r²SCAN predicts that SnPbGa2Rb2 in P4mm has a refractive index at 193 nm of 0.418 and an extinction coefficient at 193 nm of 1.602.

r²SCAN gives In2Au3Pd3 in Pmmm (remark: doubtful: two programs disagree under PBEsol) a refractive index at 193 nm of 1.443.

GGA-PBEsol predicts that bismuth(III) fluoride in P63/mmc (at 10 GPa) (remark: doubtful: two programs disagree under PBEsol) has a refractive index at 193 nm of 2.537. When BiF3 (phase not stated) at ambient pressure is measured, the refractive index is 1.74 (at 589 nm).

SG4 gives Sr2SH2 in P-3m1 a refractive index at 193 nm of 2.094, an extinction coefficient at 193 nm of 1.442, a long-wavelength refractive index (mean over directions) of 2.071 and a birefringence (extraordinary less ordinary index) of 0.007.

GGA-PBEsol predicts that Hg5MgSeTe5 in P3m1 (-2.25% uniaxial strain along [1-100], other dimensions held) has a refractive index at 193 nm of 1.338 and an extinction coefficient at 193 nm of 2.137.

r²SCAN predicts that GaPtMg in P-6m2 (remark: doubtful: two programs disagree under PBEsol) has a refractive index at 193 nm of 1.208.

r²SCAN gives CuAg in Pmma (remark: doubtful: two programs disagree under PBEsol) a refractive index at 193 nm of 1.000.

HSE predicts that Ga3AlAu4Zr4 in P-43m (remark: doubtful: two programs disagree under PBEsol) has a refractive index at 193 nm of 1.502.

r²SCAN gives Au4Ge in P4/nbm (remark: doubtful: two programs disagree under PBEsol) a refractive index at 193 nm of 1.317.

GGA-PBEsol predicts that Cu5AuP in P4/mmm (remark: doubtful: two programs disagree under PBEsol) has a refractive index at 193 nm of 1.332.

r²SCAN gives CdBaNH in P63mc (remark: doubtful: two programs disagree under PBEsol) a refractive index at 193 nm of 1.868.

GGA-PBEsol gives RuZrSi in P-62m (+3% uniaxial strain along [11-20]) a refractive index at 193 nm of 2.001 and an extinction coefficient at 193 nm of 1.977.

r²SCAN gives Sn2Cs4Cl4IBr3 in Amm2 (remark: doubtful) a refractive index at 193 nm of 1.684 and an extinction coefficient at 193 nm of 0.613.

r²SCAN predicts that Au3InSb2 in Cmcm (+2% uniaxial strain along [100]) (remark: doubtful: two programs disagree under PBEsol) has a refractive index at 193 nm of 1.002.

GGA-PBEsol predicts that BiAuO2 in P63/mmc has a refractive index at 193 nm of 1.667, an extinction coefficient at 193 nm of 1.804 and a long-wavelength refractive index (mean over directions) of 2.639.

GGA-PBEsol gives Nb3Ta5 in P4/mmm a refractive index at 193 nm of 1.000 and an extinction coefficient at 193 nm of 2.971.